First-principles data

Compound, Space group, Case, Functional, Remark, Result, experiment
Ga2B2As3Sb, #156, -2% biaxial strain in the (10-10) plane, PBEsol, -, calculated bandgap 0.00 eV, -
V10CuAu, #12, +1.5% shear strain between [010] and [100], HSE06, -, density of states N(E) averaged over approximately EF ± 0.4 eV 0.662 states/eV per atom; total energy per atom referenced to zero strain 0.602 meV/atom; shear stress component 0.987 GPa, -
krypton, #225, -, HSE06+D3, -, lattice parameter along the a axis 6.022 Å; mass density 2.549 g/cm³; mean nearest-neighbour (NN) spacing 4.258 Å; smallest first-neighbour distance of krypton 4.258 Å; longest Kr bond length in the first coordination shell 4.258 Å, "a = 5.721 Å (fcc, 58 K); Kr (solid, Fm-3m): density 2.801 g/cm³ (solid at melting point)"
Cu2CdSiTe4, Ama2, -, PBEsol, doubtful: the gap is so narrow that the bands may be inverted, electron band mass 0.07 m₀, -